Relaxed structures from a DFT study of an adatom of S on free-standing monolayer 1T-PtSe2

They can include metastable forms and reference structures, such as a clean host or a free molecule. Learned potentials proposed many of the starting structures, and made any amorphous part.

A slab (Pt25SSe50, charge +1, net moment 1 μB), relaxed in HSE06:
76
Lattice="18.4601 0 0 -9.23 15.9869 0 0 0 19" pbc="T T F"
Se 7.379 4.26 7.149
Se 9.225 7.463 7.136
Se 11.076 10.663 7.149
Se 1.86 1.059 7.206
Se 5.54 1.053 7.18
Se 9.234 1.055 7.174
Se 12.931 1.06 7.192
Se 16.624 1.071 7.222
Se 3.678 4.247 7.191
Se 0.003 4.256 7.221
Se 11.077 4.259 7.152
Se 14.77 4.265 7.189
Se -1.837 7.459 7.191
Se 1.83 7.453 7.188
Se 5.526 7.459 7.153
Se 12.925 7.462 7.152
Se -3.681 10.661 7.174
Se 0.002 10.658 7.191
Se 3.684 10.664 7.175
Se 7.379 10.669 7.154
Se -5.525 13.859 7.181
Se -1.838 13.851 7.189
Se 1.848 13.854 7.19
Se 5.539 13.873 7.19
Se 9.24 13.873 7.191
Pt 7.382 6.396 8.447
Pt 11.069 6.399 8.447
Pt 9.228 9.592 8.448
Pt 11.077 0 8.489
Pt 14.767 0.004 8.516
Pt 1.879 3.2 8.526
Pt 5.546 3.196 8.467
Pt 9.227 3.198 8.459
Pt 12.907 3.204 8.477
Pt 16.573 3.225 8.538
Pt -0.005 6.397 8.514
Pt 3.693 6.389 8.472
Pt 14.755 6.407 8.477
Pt -5.54 9.594 8.459
Pt -1.845 9.594 8.489
Pt 1.847 9.59 8.487
Pt 5.537 9.592 8.462
Pt -7.378 12.78 8.468
Pt -3.685 12.786 8.486
Pt 0.004 12.788 8.494
Pt 3.695 12.791 8.487
Pt 7.39 12.79 8.474
Pt -9.213 15.955 8.528
Pt -5.524 15.978 8.501
Pt -1.84 15.984 8.485
Se -0.051 2.147 9.783
Se 3.72 2.128 9.81
Se 7.385 2.142 9.769
Se 11.065 2.144 9.775
Se 14.73 2.147 9.817
Se 1.86 5.338 9.814
Se 5.55 5.332 9.771
Se 9.225 5.337 9.752
Se 12.899 5.343 9.772
Se -1.878 5.357 9.817
Se -3.707 8.531 9.776
Se -0.001 8.532 9.8
Se 3.704 8.516 9.77
Se 7.388 8.523 9.753
Se 11.067 8.526 9.752
Se -5.544 11.716 9.771
Se -1.846 11.721 9.794
Se 1.855 11.719 9.791
Se 5.552 11.717 9.771
Se 9.235 11.709 9.771
Se -7.366 14.895 9.81
Se -3.681 14.915 9.798
Se 0.003 14.924 9.793
Se 3.689 14.92 9.8
Se 7.385 14.902 9.815
S 0.019 2.134 11.864

A slab (Pt25SSe50), relaxed in HSE06:
76
Lattice="18.4601 0 0 -9.23 15.9869 0 0 0 19" pbc="T T F"
Se 3.708 4.24 7.587
Se 7.384 4.213 7.592
Se 11.061 4.24 7.587
Se -0.003 4.287 7.632
Se 14.772 4.287 7.632
Se 5.541 7.438 7.56
Se 9.228 7.437 7.56
Se -1.846 7.503 7.633
Se 1.847 7.495 7.613
Se 12.922 7.495 7.612
Se 1.813 1.01 7.733
Se 5.516 1.016 7.693
Se 9.254 1.016 7.693
Se 12.957 1.009 7.735
Se -3.697 10.693 7.687
Se 0.006 10.694 7.687
Se 3.699 10.718 7.718
Se 7.385 10.69 7.682
Se 11.071 10.718 7.718
Se -1.845 13.853 7.717
Se 16.615 1.117 7.761
Se -5.6 13.852 7.781
Se 1.909 13.852 7.782
Se 5.666 13.865 8.022
Se 9.103 13.865 8.022
Pt 1.856 3.224 8.928
Pt 5.538 3.185 8.927
Pt 9.231 3.185 8.927
Pt 12.913 3.223 8.929
Pt -3.697 6.429 8.924
Pt 0.006 6.429 8.924
Pt 3.696 6.388 8.883
Pt 7.384 6.365 8.867
Pt 11.073 6.387 8.882
Pt 5.529 9.543 8.936
Pt 9.24 9.543 8.936
Pt 3.672 0 9.049
Pt -1.845 3.278 8.988
Pt -5.541 9.603 8.969
Pt -1.846 9.614 8.969
Pt 1.85 9.604 8.969
Pt -3.7 12.798 9.024
Pt 0.009 12.798 9.024
Pt -1.845 15.98 9.007
Pt 11.097 0 9.05
Pt 3.718 12.786 9.135
Pt 11.052 12.786 9.135
Pt -0.027 0.104 9.157
Pt 14.797 0.104 9.158
Pt 7.385 12.598 9.324
Se 5.54 5.329 10.186
Se 9.229 5.329 10.186
Se -1.846 5.412 10.25
Se 1.861 5.356 10.206
Se 12.908 5.356 10.206
Se 3.692 8.478 10.226
Se 7.385 8.458 10.198
Se 11.077 8.477 10.225
Se 3.689 2.179 10.269
Se 7.384 2.152 10.26
Se 11.079 2.179 10.27
Se 0.036 2.301 10.324
Se 14.734 2.302 10.325
Se -3.694 8.532 10.253
Se 0.003 8.532 10.253
Se -5.514 11.696 10.338
Se -1.846 11.727 10.302
Se 1.824 11.696 10.338
Se -3.691 14.932 10.332
Se 0 14.932 10.332
Se 5.455 11.514 10.428
Se 9.315 11.514 10.429
Se -7.4 14.958 10.425
Se 3.709 14.958 10.426
S 7.385 15.806 10.639
Se 7.385 13.822 11.44

A slab (Pt25SSe50), relaxed in HSE06:
76
Lattice="18.4601 0 0 -9.23 15.9869 0 0 0 19" pbc="T T F"
Se 9.21 1.092 7.608
Se 12.902 1.081 7.583
Se 11.029 4.29 7.608
Se 14.744 4.273 7.582
Se -1.825 7.45 7.634
Se 12.889 7.465 7.608
Se 1.866 13.843 7.635
Se 16.65 1.045 7.727
Se 0.043 4.231 7.747
Se 7.325 4.274 7.708
Se 1.864 7.444 7.708
Se 5.528 7.467 7.736
Se 9.192 7.507 7.708
Se 0.025 10.644 7.657
Se -3.682 10.664 7.667
Se 3.716 10.651 7.708
Se -1.846 13.844 7.666
Se 5.587 13.835 7.747
Se 5.47 1.073 7.758
Se 3.649 4.216 7.807
Se 7.403 10.719 7.807
Se 11.037 10.714 7.758
Se -5.522 13.847 7.839
Se 1.787 0.954 8.079
Se 9.298 13.964 8.08
Pt 11.066 0.011 8.904
Pt 9.214 3.208 8.943
Pt 12.891 3.215 8.888
Pt 11.059 6.403 8.943
Pt 14.753 6.398 8.903
Pt -1.829 9.577 8.949
Pt 0.022 12.783 8.949
Pt 7.406 0.003 8.956
Pt 14.714 0.019 8.965
Pt 16.571 3.234 8.965
Pt -0.001 6.393 8.992
Pt 3.687 6.391 9.045
Pt 7.371 6.402 9.023
Pt 1.855 9.587 8.991
Pt 5.539 9.599 9.045
Pt 12.931 9.572 8.956
Pt -3.635 12.757 9.034
Pt 3.693 12.791 8.992
Pt 5.524 3.191 9.072
Pt 9.229 9.608 9.072
Pt 1.824 3.189 9.17
Pt -7.302 12.748 9.216
Pt 7.38 12.814 9.17
Pt -5.46 15.937 9.216
Pt 18.286 0.101 9.382
Se 11.07 2.139 10.206
Se 14.701 2.171 10.225
Se 12.913 5.33 10.205
Se -1.896 5.36 10.249
Se -3.684 8.501 10.23
Se 0.026 14.927 10.23
Se 3.64 14.949 10.249
Se 7.42 2.116 10.291
Se 9.241 5.323 10.275
Se -0.006 8.527 10.275
Se 3.684 8.531 10.323
Se 11.108 8.503 10.291
Se -1.779 11.685 10.28
Se 1.843 11.729 10.275
Se 5.542 5.335 10.353
Se 1.825 5.377 10.364
Se 7.382 8.52 10.353
Se -5.415 11.598 10.37
Se 5.487 11.718 10.363
Se -3.522 14.878 10.369
Se 3.72 2.132 10.465
Se -0.148 2.325 10.467
Se 9.244 11.701 10.464
Se 7.143 14.954 10.467
Se -6.651 14.498 10.838
S -8.43 15.527 11.418

A slab (Pt25SSe50, charge +2), relaxed in HSE06:
76
Lattice="18.4601 0 0 -9.23 15.9869 0 0 0 19" pbc="T T F"
Se 7.385 4.262 7.15
Se 9.229 7.462 7.142
Se 1.87 1.054 7.197
Se 5.55 1.052 7.178
Se 9.238 1.055 7.174
Se 12.937 1.061 7.197
Se 16.637 1.069 7.226
Se 0.011 4.247 7.223
Se 3.7 4.251 7.175
Se 11.083 4.258 7.16
Se 14.772 4.263 7.2
Se 1.83 7.447 7.186
Se -1.835 7.454 7.195
Se 5.527 7.457 7.152
Se 12.93 7.459 7.159
Se -3.678 10.659 7.175
Se 0.003 10.657 7.184
Se 3.684 10.664 7.169
Se 7.382 10.672 7.154
Se 11.079 10.659 7.151
Se -1.834 13.849 7.186
Se -5.518 13.852 7.179
Se 1.85 13.855 7.184
Se 5.544 13.879 7.189
Se 9.247 13.857 7.178
Pt 11.075 0 8.491
Pt 14.77 0.01 8.523
Pt 1.883 3.196 8.523
Pt 5.546 3.195 8.47
Pt 9.226 3.2 8.464
Pt 12.909 3.203 8.492
Pt -0.007 6.391 8.52
Pt 3.686 6.385 8.475
Pt 7.377 6.398 8.454
Pt 11.068 6.4 8.457
Pt 14.757 6.407 8.491
Pt -1.846 9.595 8.491
Pt 1.843 9.589 8.484
Pt 5.532 9.596 8.462
Pt 9.224 9.597 8.455
Pt 12.918 9.595 8.465
Pt -7.376 12.783 8.473
Pt -3.683 12.785 8.49
Pt 0.005 12.787 8.493
Pt 3.694 12.794 8.484
Pt 7.39 12.8 8.479
Pt -9.208 15.958 8.526
Pt -5.521 15.977 8.499
Pt -1.838 15.983 8.489
Pt 16.584 3.218 8.552
Se -0.036 2.148 9.802
Se 3.713 2.128 9.816
Se 7.383 2.141 9.78
Se 11.057 2.142 9.787
Se 14.732 2.151 9.833
Se 1.853 5.33 9.818
Se 5.539 5.331 9.778
Se 9.216 5.34 9.763
Se 12.895 5.345 9.787
Se -1.88 5.354 9.832
Se -3.71 8.538 9.787
Se -0.005 8.534 9.804
Se 3.695 8.519 9.773
Se 7.377 8.53 9.761
Se 11.059 8.532 9.763
Se -5.545 11.719 9.782
Se -1.846 11.724 9.8
Se 1.851 11.721 9.792
Se 5.545 11.724 9.774
Se 9.229 11.721 9.78
Se -7.369 14.904 9.817
Se -3.683 14.916 9.805
Se 0 14.922 9.8
Se 3.684 14.922 9.804
Se 7.388 14.914 9.82
S -0.001 2.13 11.858

A slab (Pt25SSe50, charge -1, net moment 1 μB), relaxed in r2SCAN+rVV10:
76
Lattice="18.4222 0 0 -9.2111 15.9541 0 0 0 19" pbc="T T F"
Se 3.748 4.292 7.122
Se 14.674 4.293 7.121
Se 9.213 7.447 7.149
Se 9.212 13.755 7.122
Se 1.838 1.068 7.211
Se 5.524 1.063 7.177
Se 9.213 1.064 7.168
Se 12.902 1.063 7.179
Se 16.587 1.07 7.214
Se 0 4.249 7.213
Se 7.386 4.259 7.15
Se 11.04 4.258 7.151
Se -1.836 7.443 7.179
Se 1.839 7.444 7.178
Se 5.538 7.458 7.151
Se 12.887 7.458 7.151
Se -3.682 10.638 7.168
Se 0.002 10.637 7.169
Se 3.685 10.638 7.168
Se 7.365 10.624 7.151
Se 11.06 10.623 7.15
Se -5.526 13.834 7.178
Se -1.841 13.829 7.168
Se 1.845 13.829 7.169
Se 5.529 13.834 7.179
Pt 3.687 0.001 8.517
Pt 7.37 0.001 8.495
Pt 11.055 0.001 8.496
Pt 14.739 0.001 8.519
Pt 1.894 3.221 8.509
Pt 5.537 3.196 8.485
Pt 9.212 3.192 8.488
Pt 12.888 3.196 8.487
Pt 16.529 3.223 8.513
Pt -3.69 6.389 8.487
Pt 0.001 6.384 8.518
Pt 3.693 6.389 8.486
Pt 7.371 6.384 8.476
Pt 11.054 6.384 8.477
Pt -5.525 9.574 8.488
Pt -1.84 9.574 8.495
Pt 1.843 9.574 8.495
Pt 5.528 9.574 8.488
Pt 9.213 9.573 8.476
Pt -7.366 12.756 8.485
Pt -3.683 12.765 8.495
Pt 0.002 12.765 8.493
Pt 3.686 12.765 8.495
Pt 7.369 12.756 8.486
Pt 9.213 15.897 8.51
Se 0.005 2.128 9.787
Se 3.71 2.14 9.831
Se 7.376 2.127 9.819
Se 11.049 2.127 9.82
Se 14.714 2.139 9.835
Se -1.862 5.337 9.834
Se 1.866 5.334 9.832
Se 5.535 5.323 9.803
Se 9.212 5.321 9.803
Se 12.89 5.324 9.804
Se -3.685 8.517 9.82
Se 0.002 8.521 9.827
Se 3.687 8.516 9.82
Se 7.372 8.51 9.803
Se 11.054 8.51 9.803
Se -5.521 11.697 9.819
Se -1.839 11.702 9.818
Se 1.842 11.702 9.818
Se 5.524 11.697 9.82
Se 9.213 11.694 9.804
Se -7.364 14.865 9.832
Se -3.674 14.887 9.826
Se 0.001 14.89 9.818
Se 3.677 14.887 9.827
Se 7.368 14.866 9.833
S 0.024 2.123 11.879

A slab (Pt25SSe50, charge -1, net moment 1 μB), relaxed in r2SCAN+rVV10:
76
Lattice="18.4222 0 0 -9.2111 15.9541 0 0 0 19" pbc="T T F"
Se 3.819 4.332 7.139
Se 5.512 1.061 7.244
Se 9.213 1.063 7.236
Se 7.392 4.262 7.207
Se 11.034 4.275 7.208
Se 1.832 7.434 7.244
Se 12.906 7.448 7.25
Se 5.545 7.462 7.207
Se 9.227 7.455 7.218
Se -0.006 10.631 7.242
Se 3.685 10.638 7.236
Se 7.377 10.61 7.208
Se 11.061 10.644 7.25
Se -1.85 13.825 7.242
Se 1.839 13.825 7.244
Se 1.798 1.088 7.342
Se 12.906 1.057 7.272
Se 16.57 1.058 7.34
Se -0.001 4.205 7.342
Se 14.724 4.257 7.261
Se -1.84 7.43 7.268
Se -3.685 10.636 7.251
Se -5.539 13.837 7.268
Se 5.526 13.839 7.272
Se 9.206 13.814 7.261
Pt 5.546 3.204 8.538
Pt 3.706 6.392 8.538
Pt 7.381 6.389 8.534
Pt 3.677 0.009 8.599
Pt 7.364 0.002 8.56
Pt 1.915 3.233 8.577
Pt 9.216 3.193 8.552
Pt 12.875 3.194 8.559
Pt -3.684 6.377 8.59
Pt 0.004 6.371 8.599
Pt 11.056 6.386 8.557
Pt -5.524 9.574 8.576
Pt -1.842 9.569 8.575
Pt 1.841 9.568 8.56
Pt 5.531 9.576 8.552
Pt 9.216 9.573 8.557
Pt 7.361 12.744 8.559
Pt -7.372 12.766 8.59
Pt -3.688 12.766 8.575
Pt -0.005 12.761 8.565
Pt 3.678 12.76 8.573
Pt 5.513 15.946 8.635
Pt 1.836 15.95 8.573
Pt 16.554 3.175 8.657
Pt 9.184 15.939 8.658
Se 7.371 2.13 9.88
Se 11.044 2.127 9.89
Se 14.686 2.137 9.95
Se 3.72 2.16 9.889
Se -1.847 5.327 9.937
Se 1.888 5.333 9.889
Se 5.546 5.329 9.859
Se 9.211 5.321 9.869
Se 12.88 5.314 9.892
Se -3.682 8.512 9.906
Se 0.006 8.516 9.899
Se 3.687 8.51 9.88
Se 7.371 8.508 9.869
Se 11.054 8.509 9.892
Se -5.523 11.7 9.906
Se -1.843 11.7 9.894
Se 1.835 11.692 9.888
Se 5.521 11.692 9.89
Se 9.2 11.689 9.893
Se 7.351 14.841 9.95
Se -7.363 14.882 9.937
Se -3.675 14.892 9.899
Se -0.01 14.888 9.888
Se 3.653 14.873 9.919
Se -0.204 2.01 10.141
S 17.123 1.378 11.861

A slab (Pt25SSe50, charge -1, net moment 1 μB), relaxed in r2SCAN+rVV10:
76
Lattice="18.4222 0 0 -9.2111 15.9541 0 0 0 19" pbc="T T F"
Se 5.532 7.421 7.539
Se 9.208 7.422 7.538
Se 3.701 4.227 7.562
Se 7.37 4.2 7.565
Se 11.041 4.227 7.558
Se 0.005 4.279 7.602
Se 14.735 4.28 7.601
Se -1.84 7.491 7.611
Se 1.847 7.471 7.586
Se 12.896 7.468 7.582
Se 1.812 1.003 7.727
Se 5.494 1.012 7.667
Se 9.248 1.014 7.664
Se 12.929 1.003 7.724
Se 16.573 1.135 7.709
Se -3.687 10.667 7.672
Se 0.007 10.668 7.672
Se 3.7 10.693 7.706
Se 7.371 10.671 7.68
Se 11.04 10.692 7.703
Se -1.838 13.824 7.704
Se -5.593 13.818 7.769
Se 1.912 13.819 7.769
Se 5.659 13.837 8.025
Se 9.084 13.835 8.031
Pt 1.854 3.22 8.929
Pt 5.53 3.172 8.925
Pt 9.212 3.173 8.923
Pt 12.887 3.22 8.927
Pt 7.371 6.345 8.867
Pt -3.691 6.416 8.921
Pt 0.01 6.414 8.922
Pt 3.689 6.371 8.882
Pt 11.053 6.371 8.879
Pt 5.52 9.517 8.948
Pt 9.222 9.517 8.947
Pt -1.839 3.27 8.981
Pt -5.528 9.575 8.971
Pt -1.84 9.592 8.975
Pt 1.848 9.576 8.972
Pt -3.685 12.767 9.03
Pt 0.007 12.767 9.031
Pt -1.839 15.945 9.009
Pt 3.716 12.756 9.15
Pt 11.03 12.753 9.149
Pt -5.542 15.947 9.055
Pt 1.858 15.947 9.055
Pt -0.044 0.107 9.172
Pt 14.782 0.104 9.17
Pt 7.37 12.551 9.348
Se 5.531 5.312 10.207
Se 9.211 5.312 10.205
Se 1.86 5.353 10.231
Se 12.881 5.352 10.227
Se 7.371 8.428 10.228
Se 7.371 2.141 10.277
Se 3.686 2.17 10.289
Se 11.056 2.171 10.287
Se 0.034 2.31 10.344
Se 14.708 2.309 10.341
Se -1.841 5.397 10.269
Se -3.684 8.511 10.283
Se 0.007 8.51 10.281
Se 3.681 8.451 10.254
Se 11.061 8.452 10.251
Se -1.838 11.688 10.342
Se -5.499 11.666 10.364
Se 1.821 11.665 10.364
Se -3.69 14.889 10.364
Se 0.008 14.889 10.367
Se 5.427 11.471 10.476
Se 9.317 11.471 10.476
Se -7.358 14.91 10.463
Se 3.684 14.917 10.46
S 7.369 15.778 10.668
Se 7.367 13.782 11.462

A slab (Pt25SSe50, charge -1, net moment 1 μB), relaxed in HSE06:
76
Lattice="18.4601 0 0 -9.23 15.9869 0 0 0 19" pbc="T T F"
Se 3.759 4.302 7.135
Se 14.699 4.303 7.135
Se 9.23 13.777 7.135
Se 1.839 1.069 7.233
Se 5.534 1.064 7.192
Se 9.23 1.066 7.181
Se 12.927 1.064 7.193
Se 16.622 1.072 7.238
Se -0.002 4.254 7.236
Se 7.399 4.267 7.166
Se 11.061 4.267 7.166
Se -1.842 7.458 7.192
Se 1.842 7.458 7.192
Se 5.548 7.472 7.166
Se 9.23 7.461 7.165
Se 12.911 7.472 7.166
Se 7.379 10.644 7.167
Se 11.08 10.643 7.166
Se -3.692 10.658 7.181
Se 0 10.657 7.181
Se 3.692 10.658 7.181
Se -5.539 13.86 7.192
Se -1.847 13.856 7.181
Se 1.847 13.856 7.182
Se 5.539 13.861 7.193
Pt 3.694 -0.001 8.51
Pt 7.385 -0.001 8.486
Pt 11.076 0 8.487
Pt 14.767 -0.001 8.512
Pt 1.899 3.227 8.505
Pt 5.549 3.202 8.477
Pt 9.23 3.198 8.48
Pt 12.91 3.202 8.478
Pt 16.56 3.23 8.51
Pt 0 6.397 8.511
Pt 3.701 6.402 8.478
Pt 7.386 6.396 8.47
Pt 11.074 6.396 8.47
Pt 14.759 6.403 8.478
Pt -5.538 9.592 8.48
Pt -1.846 9.593 8.486
Pt 1.846 9.593 8.486
Pt 5.538 9.592 8.481
Pt 9.23 9.59 8.47
Pt -3.691 12.79 8.486
Pt 0 12.79 8.483
Pt 3.691 12.79 8.487
Pt 7.382 12.778 8.478
Pt 11.078 12.778 8.477
Pt 9.231 15.925 8.507
Se 0.005 2.131 9.777
Se 3.723 2.143 9.801
Se 7.39 2.128 9.79
Se 11.069 2.129 9.791
Se 14.735 2.143 9.804
Se 1.871 5.349 9.802
Se 5.545 5.333 9.775
Se 9.23 5.33 9.776
Se 12.914 5.334 9.775
Se -1.872 5.353 9.804
Se -3.693 8.534 9.791
Se 0 8.54 9.797
Se 3.692 8.533 9.791
Se 7.385 8.526 9.776
Se 11.075 8.526 9.776
Se -5.532 11.72 9.79
Se -1.844 11.725 9.787
Se 1.844 11.725 9.787
Se 5.532 11.72 9.791
Se 9.23 11.715 9.775
Se -7.378 14.888 9.802
Se -3.681 14.915 9.796
Se 0 14.919 9.787
Se 3.681 14.915 9.797
Se 7.379 14.889 9.803
S 0.037 2.125 11.865

A slab (Pt25SSe50, charge -2), relaxed in r2SCAN+rVV10:
76
Lattice="18.4222 0 0 -9.2111 15.9541 0 0 0 19" pbc="T T F"
Se 14.397 4.452 7.03
Se 9.203 1.069 7.318
Se 12.92 1.058 7.301
Se 7.383 4.282 7.3
Se 11.007 4.263 7.269
Se -1.824 7.428 7.301
Se 9.18 7.464 7.307
Se 12.865 7.482 7.269
Se -3.692 10.641 7.318
Se 0.014 10.628 7.314
Se 3.692 10.632 7.34
Se 11.037 10.611 7.301
Se -1.838 13.825 7.325
Se 1.857 13.82 7.314
Se 5.508 1.059 7.394
Se 16.668 1.068 7.446
Se 0.041 4.177 7.446
Se 3.686 4.24 7.396
Se 1.856 7.427 7.357
Se 5.513 7.444 7.354
Se 7.364 10.65 7.355
Se -5.532 13.846 7.394
Se 5.55 13.825 7.357
Se 9.225 13.834 7.396
Se 1.852 1.058 7.506
Pt 11.065 0.004 8.625
Pt 9.203 3.194 8.638
Pt 12.871 3.212 8.57
Pt 16.542 3.213 8.609
Pt 11.041 6.39 8.597
Pt 14.708 6.394 8.57
Pt -1.839 9.561 8.625
Pt 12.889 9.579 8.639
Pt 0.01 12.758 8.639
Pt 14.755 0.015 8.669
Pt 5.551 3.191 8.676
Pt -0.004 6.361 8.669
Pt 3.682 6.373 8.7
Pt 7.365 6.386 8.657
Pt 1.844 9.566 8.659
Pt 5.524 9.575 8.675
Pt 9.206 9.575 8.657
Pt -7.357 12.743 8.676
Pt -3.672 12.757 8.666
Pt 3.691 12.767 8.659
Pt 7.375 12.771 8.7
Pt -1.83 15.948 8.666
Pt 1.872 3.169 8.817
Pt -9.176 15.94 8.817
Pt -5.506 15.943 8.773
Se 14.723 2.195 9.895
Se -1.908 5.298 9.895
Se 9.221 5.318 9.949
Se 12.884 5.325 9.889
Se 11.059 8.501 9.949
Se 7.379 2.111 10.004
Se 11.066 2.125 9.952
Se 1.833 5.342 10.047
Se 5.546 5.313 10.004
Se -3.676 8.5 9.952
Se -0.013 8.512 9.968
Se 3.679 8.516 10.002
Se 7.368 8.51 9.996
Se -5.507 11.7 10.004
Se -1.825 11.683 9.962
Se 1.842 11.701 9.974
Se 5.518 11.702 10.002
Se 9.226 11.687 10.004
Se -3.63 14.86 10.028
Se 0.024 14.885 9.962
Se 3.676 14.901 9.968
Se 7.344 14.887 10.047
Se 3.753 2.127 10.103
Se -7.333 14.832 10.103
Se 0.241 1.989 10.379
S 1.523 1.249 11.97

A slab (Pt25SSe50, charge -2), relaxed in r2SCAN+rVV10:
76
Lattice="18.4222 0 0 -9.2111 15.9541 0 0 0 19" pbc="T T F"
Se 7.37 10.247 7.03
Se 7.37 4.223 7.306
Se 3.716 4.258 7.3
Se 11.024 4.258 7.299
Se 1.844 7.441 7.317
Se 5.512 7.406 7.269
Se 9.229 7.406 7.268
Se 12.896 7.441 7.317
Se -1.841 7.454 7.324
Se -3.684 10.658 7.312
Se 0.002 10.658 7.312
Se 3.693 10.666 7.3
Se 11.047 10.666 7.3
Se -1.841 13.841 7.338
Se 1.83 1.077 7.395
Se 5.519 1.058 7.353
Se 9.221 1.058 7.353
Se 12.91 1.077 7.395
Se -0.012 4.245 7.393
Se 14.753 4.245 7.393
Se -5.535 13.853 7.356
Se 1.853 13.853 7.355
Se 5.575 13.907 7.445
Se 9.165 13.907 7.446
Se 16.581 1.08 7.505
Pt 3.684 6.378 8.638
Pt 7.37 6.372 8.596
Pt 11.057 6.378 8.637
Pt 5.533 9.546 8.569
Pt 9.207 9.546 8.569
Pt -5.534 9.586 8.623
Pt -1.841 9.589 8.638
Pt 1.852 9.586 8.623
Pt 7.37 12.726 8.608
Pt 3.677 0.007 8.699
Pt 7.37 0.002 8.673
Pt 11.064 0.007 8.698
Pt 1.855 3.217 8.675
Pt 5.529 3.19 8.656
Pt 9.211 3.19 8.656
Pt 12.885 3.217 8.674
Pt -3.683 6.401 8.664
Pt 0.001 6.401 8.665
Pt -3.689 12.773 8.657
Pt 0.007 12.773 8.657
Pt 3.707 12.776 8.668
Pt 11.034 12.776 8.668
Pt -0.003 0.042 8.817
Pt 14.744 0.042 8.816
Pt -1.841 3.22 8.772
Se 5.533 5.332 9.948
Se 9.208 5.332 9.948
Se 7.37 8.501 9.889
Se 5.579 11.658 9.894
Se 9.161 11.658 9.894
Se 7.37 2.131 9.994
Se 3.69 2.152 10.003
Se 11.05 2.152 10.003
Se 1.834 5.341 10.003
Se 12.907 5.341 10.002
Se -1.841 5.386 10.027
Se -3.689 8.537 9.96
Se 0.008 8.537 9.961
Se 3.689 8.526 9.951
Se 11.051 8.526 9.951
Se -5.529 11.692 9.967
Se -1.841 11.704 9.973
Se 1.848 11.692 9.967
Se -7.352 14.876 10.047
Se -3.68 14.887 10.001
Se -0.001 14.887 10.001
Se 3.67 14.876 10.046
Se 0.035 2.193 10.102
Se 14.706 2.193 10.102
Se 7.37 15.175 10.378
S 16.581 0.7 11.97

A slab (Pt25SSe50, charge -2, net moment 2 μB), relaxed in r2SCAN+rVV10:
76
Lattice="18.4222 0 0 -9.2111 15.9541 0 0 0 19" pbc="T T F"
Se 14.612 4.327 7.109
Se 9.219 1.046 7.188
Se 5.522 1.058 7.231
Se 12.923 1.062 7.207
Se 3.705 4.253 7.235
Se 7.388 4.269 7.189
Se 11.036 4.256 7.185
Se -1.825 7.424 7.206
Se 1.85 7.419 7.231
Se 5.523 7.443 7.234
Se 9.205 7.45 7.201
Se 12.887 7.46 7.183
Se -3.663 10.641 7.186
Se 0.013 10.631 7.201
Se 3.679 10.641 7.197
Se 7.37 10.64 7.232
Se 11.049 10.614 7.186
Se -5.523 13.835 7.23
Se -1.826 13.816 7.197
Se 1.855 13.818 7.2
Se 5.554 13.834 7.232
Se 9.222 13.811 7.234
Se 1.857 1.056 7.308
Se 16.637 1.085 7.313
Se 0.011 4.195 7.313
Pt 11.065 0.007 8.522
Pt 5.554 3.186 8.535
Pt 9.215 3.18 8.525
Pt 12.883 3.199 8.51
Pt 7.374 6.381 8.535
Pt 11.054 6.384 8.51
Pt 14.725 6.39 8.509
Pt -5.516 9.575 8.523
Pt -1.843 9.56 8.521
Pt 1.861 9.56 8.535
Pt 9.216 9.57 8.535
Pt -7.351 12.744 8.533
Pt -3.673 12.752 8.53
Pt 0.013 12.758 8.523
Pt 3.704 12.756 8.535
Pt -1.826 15.951 8.532
Pt 14.754 0.005 8.565
Pt 1.878 3.17 8.631
Pt 16.517 3.228 8.554
Pt 0.005 6.366 8.565
Pt 3.689 6.374 8.566
Pt 5.524 9.575 8.553
Pt 7.379 12.763 8.565
Pt -9.175 15.934 8.631
Pt -5.503 15.941 8.597
Se 9.221 5.332 9.849
Se 12.887 5.323 9.839
Se -1.83 11.687 9.84
Se 1.854 11.693 9.844
Se 0.019 14.888 9.841
Se 3.747 2.127 9.918
Se 7.386 2.124 9.865
Se 11.064 2.131 9.86
Se 14.709 2.152 9.86
Se -1.878 5.332 9.86
Se 1.85 5.322 9.911
Se 5.552 5.306 9.872
Se -3.681 8.499 9.857
Se 0.003 8.513 9.855
Se 3.69 8.504 9.885
Se 7.402 8.491 9.88
Se 11.045 8.494 9.851
Se -5.513 11.689 9.861
Se 5.532 11.701 9.883
Se 9.234 11.686 9.87
Se -7.337 14.837 9.917
Se -3.643 14.867 9.875
Se 3.684 14.887 9.856
Se 7.37 14.883 9.91
Se 0.192 2.017 10.099
S 1.204 1.431 11.891
